DFT results

At the DFT-r2SCAN level, Y2TiN3 (Immm) shows an average volume per atom of 13 Å³ per atom.
At the HSE06, with a core hole and no reference level, Ruddlesden–Popper Sr<sub>3</sub>Ti<sub>2</sub>O<sub>7</sub> shows a mean O 1s BE (HSE06 with a core hole) of 526.31 eV.
According to DFT-r2SCAN, CaV<sub>2</sub>O<sub>5</sub> (Pmmn, #59) has a ΔE<sub>f</sub> of -2.9 eV/atom.
At the DFT-r2SCAN level, the (103) surface plane of Mg<sub>2</sub>ZnO<sub>3</sub> (Immm, #71) shows a surface energy of 1.0 J m-2.
According to r2SCAN+DMFT at 600 K with a fixed double counting, paramagnetic, from the conductivity under 0.5 eV, MgFe6Ge6 (P6/mmm) has a plasma energy from the DMFT conductivity integrated up to 0.5 eV of 3.91 eV.
According to DFT-HSE06, Cu<sub>2</sub>CdGeSe<sub>3</sub>S (Cm, #8) has a ΔE<sub>f</sub> of -0.5 eV/atom.
At the DFT-r2SCAN level, the (310) surface plane of skutterudite SrRu<sub>4</sub>Sb<sub>12</sub> shows a surface energy of 0.9 J m-2.
At the r2SCAN+rVV10, from the Fermi surface level, Ge<sub>2</sub>AsTe<sub>4</sub> (C2/m, #12) shows an average plasma frequency of 3.33 eV.
According to r2SCAN+rVV10, AgGaTeSe (I212121) has an average volume per atom of 27 Å³ per atom.
At the r2SCAN+U level, trirutile LiFe<sub>2</sub>F<sub>6</sub> (P4<sub>2</sub>nm, #102) (remark: without scattering by spins) shows a lattice thermal conductivity along the a axis at 300 K from the Boltzmann transport equation with r2SCAN+U of 3.58 W m-1 K-1, a lattice thermal conductivity along the b axis at 300 K (BTE, r2SCAN+U) of 3.58 W m-1 K-1, a c-axis lattice thermal conductivity at 300 K from the Boltzmann transport equation with r2SCAN+U of 2.75 W m-1 K-1, a r2SCAN+U Boltzmann-transport lattice thermal conductivity κ<sub>l</sub> along the highest-κ direction at 300 K of 3.58 W m-1 K-1 and an average lattice thermal conductivity of the isotopically pure crystal at 300 K (BTE, r2SCAN+U) of 3.31 W m-1 K-1.
At the DFT-r2SCAN level, the (101) surface of CuMg2AlSe4 (I-42m) shows a surface energy of 0.5 J m-2.
According to DFT-r2SCAN, Li<sub>3</sub>Ag (Pmmn, #59) has a transport spin polarization (negative if minority spins dominate) of 0.00 %, a ħω_p (minimum over directions) of 5.83 eV, a free-carrier plasma frequency along the direction where it is highest of 6.08 eV, a ρλ figure of merit of 11.9 10⁻¹⁶ Ω m², a best-axis ρλ product of 11.7 10⁻¹⁶ Ω m² and a resistivity × electron MFP, worst axis of 12.2 10⁻¹⁶ Ω m².